Relaxed structures from a DFT study of B on Si's site next to C on Si's site in SiC (F-43m); 3C polytype

They can include metastable forms, forms that only their symmetry keeps from distorting, and reference structures, such as a clean host or a free molecule. Many lattices were held, and may come from another functional. Learned potentials proposed many of the starting structures, and made any amorphous part.

A supercell with the defect (1 B, 46 C and 43 Si atoms, charge +1), relaxed in r2SCAN:
90
Lattice="6.535 6.535 -4.3567 -6.535 4.3567 -6.535 -6.535 4.3567 6.535" pbc="T T T"
C -1.025 9.913 -9.867
Si -0.004 8.756 -8.744
Si -2.184 10.911 -8.71
C -1.105 7.619 -7.652
C -3.264 9.799 -7.635
C 1.079 9.798 -7.618
Si -4.423 6.482 -6.569
Si -2.189 8.693 -6.547
Si 2.175 8.708 -6.534
Si -4.348 10.883 -6.538
Si -0.007 10.889 -6.527
C -5.067 14.189 -5.818
C -5.556 5.362 -5.521
C -1.11 5.438 -5.475
C -3.291 7.576 -5.48
C 1.081 7.622 -5.45
C -5.445 9.805 -5.448
C -1.098 9.788 -5.45
C -3.241 11.962 -5.446
Si -4.4 4.344 -4.377
Si -6.553 6.533 -4.353
Si -2.191 6.519 -4.372
Si 2.164 6.539 -4.355
Si -4.357 8.696 -4.374
Si -0.005 8.707 -4.36
Si -6.517 10.916 -4.367
Si -4.288 13.108 -4.381
Si -2.156 10.873 -4.337
C -3.282 5.428 -3.287
C 1.077 5.443 -3.275
C -7.64 5.46 -3.26
C -5.442 7.611 -3.279
C -1.1 7.619 -3.274
C 3.257 7.639 -3.251
C -7.615 9.818 -3.273
C -3.269 9.795 -3.276
C 1.091 9.806 -3.268
C -5.433 12.033 -3.306
C -1.063 3.225 -3.244
Si -2.177 4.34 -2.182
Si 2.174 4.36 -2.185
Si -8.714 6.546 -2.15
Si -4.352 6.525 -2.182
Si -0.016 6.522 -2.19
Si -6.529 8.713 -2.186
Si -2.183 8.713 -2.181
Si 2.154 8.726 -2.17
Si -8.74 10.881 -2.201
Si -4.343 10.905 -2.186
Si 0.032 2.129 -2.111
C -9.922 9.7 -1.214
C -3.261 3.256 -1.088
C 1.078 3.279 -1.08
C -5.443 5.441 -1.088
C -1.099 5.448 -1.089
C -7.615 7.624 -1.087
C -3.268 7.627 -1.088
C 1.096 7.607 -1.105
C -5.443 9.807 -1.101
C -1.089 9.817 -1.093
C -3.25 11.979 -1.073
C -1.017 1.009 -0.977
Si 0.032 8.758 -0.061
Si -2.185 2.179 0.021
Si -4.347 4.36 0.002
Si -0.013 4.368 0.007
Si -6.524 6.53 0.009
Si -2.162 6.563 -0.001
Si -8.741 8.702 -0.036
Si -4.356 8.712 0.006
Si -6.542 10.893 -0.017
Si -2.159 10.889 0.042
B -0.257 0.247 0.259
C -1.116 3.272 1.117
C -7.596 5.443 1.114
C -3.256 5.465 1.094
C -9.791 7.63 1.096
C -5.442 7.605 1.11
C -1.04 7.683 1.086
C -3.276 9.811 1.093
Si -6.494 4.352 2.212
Si -2.193 4.4 2.201
Si -8.699 6.527 2.194
Si -4.329 6.53 2.214
Si -6.544 8.695 2.175
Si -2.148 8.774 2.172
C -3.332 3.299 3.338
C -3.244 7.657 3.258
C -5.317 5.348 3.394
C -4.395 4.458 4.401

A supercell with the defect (1 B, 46 C and 43 Si atoms, charge +1), relaxed in HSE06:
90
Lattice="6.535 6.535 -4.3567 -6.535 4.3567 -6.535 -6.535 4.3567 6.535" pbc="T T T"
C -1.025 9.92 -9.867
Si -0.003 8.759 -8.746
Si -2.185 10.911 -8.708
C -1.102 7.622 -7.654
C -3.263 9.796 -7.635
C 1.079 9.799 -7.618
Si -4.426 6.484 -6.569
Si -2.188 8.692 -6.547
Si 2.175 8.708 -6.534
Si -4.347 10.876 -6.538
Si -0.008 10.888 -6.526
C -5.003 14.181 -5.882
C -5.561 5.365 -5.52
C -1.111 5.44 -5.477
C -3.292 7.575 -5.48
C 1.082 7.621 -5.45
C -5.446 9.802 -5.446
C -1.095 9.784 -5.449
C -3.235 11.948 -5.442
Si -4.403 4.345 -4.379
Si -2.192 6.52 -4.372
Si 2.164 6.539 -4.354
Si -4.357 8.694 -4.373
Si -0.004 8.705 -4.359
Si -6.517 10.915 -4.367
Si -4.27 13.098 -4.39
Si -6.557 6.533 -4.35
Si -2.152 10.866 -4.336
C -3.283 5.427 -3.288
C 1.075 5.439 -3.278
C -7.644 5.462 -3.257
C -5.443 7.61 -3.278
C -1.1 7.617 -3.273
C -7.619 9.817 -3.27
C -3.268 9.792 -3.274
C 1.09 9.805 -3.266
C -5.432 12.037 -3.312
C -1.064 3.225 -3.245
C 3.254 7.641 -3.247
Si -2.18 4.339 -2.182
Si 2.173 4.361 -2.185
Si -4.352 6.524 -2.181
Si -0.017 6.514 -2.192
Si -6.529 8.713 -2.186
Si -2.181 8.712 -2.18
Si 2.146 8.718 -2.169
Si -8.74 10.887 -2.2
Si -4.342 10.906 -2.188
Si 0.031 2.132 -2.11
Si -8.715 6.539 -2.142
C -9.926 9.707 -1.22
C -3.263 3.256 -1.086
C 1.075 3.282 -1.078
C -5.444 5.44 -1.087
C -1.103 5.445 -1.087
C -7.617 7.625 -1.087
C -3.267 7.626 -1.086
C 1.093 7.592 -1.11
C -5.443 9.808 -1.103
C -1.085 9.818 -1.091
C -3.249 11.979 -1.074
C -1.017 1.012 -0.972
Si 0.043 8.748 -0.079
Si -2.187 2.178 0.024
Si -4.348 4.359 0.003
Si -0.019 4.367 0.013
Si -6.524 6.531 0.009
Si -2.161 6.563 0
Si -8.743 8.707 -0.039
Si -4.356 8.714 0.006
Si -6.541 10.894 -0.017
Si -2.157 10.891 0.044
B -0.269 0.26 0.27
C -1.127 3.273 1.128
C -7.594 5.443 1.115
C -3.258 5.464 1.099
C -9.792 7.632 1.093
C -5.442 7.607 1.108
C -1.034 7.688 1.085
C -3.275 9.813 1.092
Si -6.49 4.356 2.214
Si -2.202 4.399 2.21
Si -8.699 6.528 2.192
Si -4.33 6.536 2.213
Si -6.546 8.695 2.173
Si -2.145 8.778 2.171
C -3.242 7.661 3.256
C -3.372 3.295 3.378
C -5.311 5.355 3.397
C -4.385 4.485 4.391

A supercell with the defect (1 B, 46 C and 43 Si atoms, charge +1), relaxed in PBEsol:
90
Lattice="6.535 6.535 -4.3567 -6.535 4.3567 -6.535 -6.535 4.3567 6.535" pbc="T T T"
C -1.019 9.913 -9.873
Si -0.008 8.754 -8.743
Si -2.182 10.912 -8.711
C -1.105 7.617 -7.652
C -3.263 9.799 -7.636
C 1.075 9.8 -7.617
Si -4.418 6.472 -6.577
Si -2.189 8.692 -6.547
Si 2.174 8.709 -6.535
Si -4.348 10.887 -6.537
Si -0.012 10.893 -6.527
C -5.085 14.194 -5.799
C -5.554 5.353 -5.53
C -1.11 5.438 -5.475
C -3.291 7.571 -5.484
C 1.08 7.623 -5.45
C -1.101 9.79 -5.451
C -5.444 9.804 -5.449
C -3.243 11.966 -5.446
Si -4.401 4.345 -4.377
Si -6.551 6.53 -4.358
Si -2.19 6.519 -4.372
Si 2.163 6.543 -4.351
Si -4.355 8.693 -4.378
Si -0.005 8.709 -4.36
Si -6.517 10.914 -4.366
Si -4.301 13.115 -4.379
Si -2.157 10.877 -4.336
C -3.279 5.426 -3.286
C 1.076 5.444 -3.274
C -7.645 5.467 -3.261
C -5.439 7.608 -3.282
C -1.101 7.62 -3.274
C -7.612 9.816 -3.274
C -3.271 9.795 -3.278
C 1.09 9.808 -3.271
C -5.434 12.031 -3.303
C -1.058 3.221 -3.243
C 3.256 7.645 -3.246
Si -2.174 4.338 -2.183
Si 2.173 4.359 -2.185
Si -4.349 6.524 -2.181
Si -0.017 6.525 -2.188
Si -8.726 6.563 -2.154
Si -6.526 8.711 -2.188
Si -2.183 8.715 -2.181
Si 2.157 8.743 -2.159
Si -8.742 10.875 -2.199
Si -4.345 10.905 -2.187
C -9.926 9.686 -1.227
C -3.258 3.254 -1.089
C 1.079 3.277 -1.081
C -5.442 5.441 -1.089
C -1.099 5.448 -1.089
C -7.613 7.626 -1.088
C -3.268 7.628 -1.087
C 1.096 7.611 -1.101
C -5.442 9.806 -1.101
C -1.091 9.818 -1.094
C -3.251 11.979 -1.073
C -1.008 1 -0.977
Si -2.18 2.175 0.019
Si -4.345 4.36 0
Si -0.012 4.366 0.006
Si -6.523 6.531 0.008
Si -2.161 6.563 0
Si -8.742 8.705 -0.04
Si -4.357 8.713 0.009
Si 0.029 8.766 -0.048
Si -6.541 10.893 -0.016
Si -2.161 10.891 0.042
B -0.246 0.233 0.247
C -1.115 3.272 1.117
C -7.595 5.444 1.115
C -3.255 5.464 1.091
C -9.789 7.631 1.098
C -5.441 7.604 1.112
C -1.043 7.682 1.088
C -3.277 9.814 1.096
Si -6.49 4.356 2.214
Si -2.196 4.397 2.204
Si -8.699 6.527 2.193
Si -4.331 6.525 2.215
Si -6.545 8.695 2.175
Si -2.149 8.773 2.175
C -3.244 7.656 3.259
C -3.367 3.346 3.373
C -5.303 5.334 3.398
C -4.367 4.431 4.373
Si -6.496 6.476 4.419

A supercell with the defect (1 B, 46 C and 43 Si atoms, charge +1), relaxed in RPBE:
90
Lattice="6.535 6.535 -4.3567 -6.535 4.3567 -6.535 -6.535 4.3567 6.535" pbc="T T T"
C -1.019 9.912 -9.873
Si -0.007 8.754 -8.742
Si -2.182 10.911 -8.712
C -1.105 7.618 -7.652
C -3.263 9.799 -7.636
C 1.076 9.799 -7.617
Si -4.418 6.474 -6.575
Si -2.189 8.692 -6.547
Si 2.174 8.709 -6.535
Si -4.348 10.887 -6.538
Si -0.011 10.893 -6.527
C -5.09 14.191 -5.794
C -5.553 5.354 -5.529
C -1.109 5.438 -5.474
C -3.291 7.572 -5.483
C 1.08 7.623 -5.45
C -1.101 9.79 -5.451
C -5.444 9.804 -5.449
C -3.243 11.967 -5.447
Si -4.4 4.345 -4.376
Si -6.55 6.53 -4.358
Si -2.19 6.519 -4.372
Si 2.164 6.543 -4.352
Si -4.355 8.694 -4.377
Si -0.005 8.709 -4.36
Si -6.517 10.914 -4.366
Si -4.3 13.113 -4.376
Si -2.158 10.877 -4.336
C -3.28 5.427 -3.286
C 1.076 5.444 -3.274
C -7.644 5.465 -3.261
C -5.439 7.608 -3.282
C -1.101 7.621 -3.274
C -7.612 9.816 -3.274
C -3.271 9.795 -3.278
C 1.09 9.808 -3.271
C -5.435 12.031 -3.303
C -1.059 3.222 -3.243
C 3.256 7.644 -3.247
Si -2.174 4.339 -2.183
Si 2.173 4.359 -2.185
Si -4.35 6.525 -2.181
Si -0.017 6.525 -2.189
Si -8.724 6.561 -2.155
Si -6.527 8.712 -2.188
Si -2.184 8.715 -2.181
Si 2.157 8.741 -2.161
Si -8.741 10.876 -2.199
Si -4.345 10.905 -2.187
C -9.922 9.69 -1.221
C -3.258 3.254 -1.089
C 1.08 3.277 -1.081
C -5.443 5.441 -1.089
C -1.099 5.448 -1.089
C -7.613 7.626 -1.088
C -3.268 7.628 -1.087
C 1.097 7.612 -1.101
C -5.442 9.806 -1.1
C -1.091 9.818 -1.093
C -3.251 11.979 -1.073
C -1.009 1.001 -0.979
Si -2.18 2.176 0.019
Si -4.345 4.36 0
Si -0.012 4.366 0.006
Si -6.524 6.531 0.008
Si -2.161 6.563 0
Si -8.741 8.705 -0.038
Si -4.357 8.713 0.008
Si 0.027 8.763 -0.048
Si -6.541 10.893 -0.016
Si -2.161 10.891 0.042
B -0.247 0.235 0.249
C -1.114 3.272 1.116
C -7.596 5.444 1.114
C -3.255 5.464 1.091
C -9.79 7.631 1.098
C -5.441 7.604 1.112
C -1.043 7.681 1.088
C -3.277 9.813 1.096
Si -6.492 4.356 2.212
Si -2.195 4.397 2.202
Si -8.699 6.527 2.193
Si -4.331 6.525 2.215
Si -6.545 8.695 2.175
Si -2.15 8.772 2.175
C -3.244 7.656 3.259
C -3.358 3.339 3.363
C -5.309 5.338 3.394
C -4.371 4.43 4.377
Si -6.498 6.478 4.419
